## TiN (100), bare, tetrakis(dimethylamido)hafnium adsorbed on a full inhibitor layer of butylphosphonic acid (bound by BuPO3H2 → PC4H10O3* + ½ H2; 5.6 per nm²), 1.78 nm² cell
rev-vdW-DF2//r²SCAN+rVV10 results
remark: not checked against measurements; its electronic state is in doubt
energy of molecular adsorption, with negative values meaning bound: -0.48 eV

## bare tungsten(110), trimethylaluminium adsorbed on a full inhibitor layer of acetic acid (bound by AcOH → C2H3O2* + ½ H2; 7.4 per nm²), less one molecule per cell,, 1.48 nm² cell
rev-vdW-DF2//r²SCAN+rVV10 results
remark: not checked against measurements; a better pose may have been missed; the inhibitors move aside, over an unknown barrier
energy of molecular adsorption, with negative values meaning bound: 0.00 eV

## bare ruthenium(0001), H2O adsorbed on a full inhibitor layer of aniline (bound by aniline → C6H6N* + ½ H2; 1.9 per nm²), 1.57 nm² cell
r²SCAN+rVV10 results
remark: this method missed its lab check on layers' densities and losses
energy of molecular adsorption, with negative values meaning bound: -0.98 eV

## amorphous Al2O3 with 7.2 OH per nm², MoCl5 adsorbed on a full inhibitor layer of hexanethiol (bound by HexSH + OH* → C6H13S* + H2O; 4.5 per nm²), less one molecule per cell,, 1.11 nm² cell
HSE06-D3(BJ)//r²SCAN+rVV10 results
remark: not checked against measurements; includes a rearrangement of the surface; one patch of a glass that a learned potential made; the slab has a lower form
energy of molecular adsorption, with negative values meaning bound: -0.91 eV

## amorphous SiO2 surface bearing 4.1 OH groups per nm², MoO2Cl2 adsorbed on a full inhibitor layer of butanoic acid (bound by nPrCOOH + OH* → C4H7O2* + H2O; 3.4 per nm²), 1.45 nm² cell
ωB97M-V//r²SCAN+rVV10 results
remark: not checked against measurements; one patch of a glass that a learned potential made; the slab has a lower form
energy of molecular adsorption, with negative values meaning bound: -0.86 eV

## amorphous Si3N4 surface with 4.3 NH2 nm⁻² and 4.3 NH nm⁻², tetrakis(dimethylamido)hafnium adsorbed, 1.16 nm² cell
optB88-vdW//r²SCAN+rVV10 results
remark: not checked against measurements; one patch of a glass that a learned potential made; the adsorbed molecule has a nearly broken bond; the slab has a lower form
energy of molecular adsorption, with negative values meaning bound: -1.29 eV

## amorphous HfO2 surface bearing 6.7 OH groups per nm², methoxo(methyl)bis(methylcyclopentadienyl)hafnium adsorbed on a full inhibitor layer of butanethiol (bound by BuSH + OH* → C4H9S* + H2O; 3.3 per nm²), 1.19 nm² cell
rev-vdW-DF2//r²SCAN+rVV10 results
remark: not checked against measurements; one patch of a glass that a learned potential made
energy of molecular adsorption, with negative values meaning bound: -0.92 eV

## bare molybdenum(110), triethylaluminium adsorbed on a full inhibitor layer of aniline (bound by aniline → C6H6N* + ½ H2; 2.6 per nm²), 1.54 nm² cell
r²SCAN+rVV10 results
remark: not checked against measurements
energy of molecular adsorption, with negative values meaning bound: -1.13 eV

## bare Cu(111), (cyclopentadienyl)tris(dimethylamido)hafnium adsorbed, 0.88 nm² cell
r²SCAN+rVV10 results
remark: crowded by its periodic images
energy of molecular adsorption, with negative values meaning bound: -1.37 eV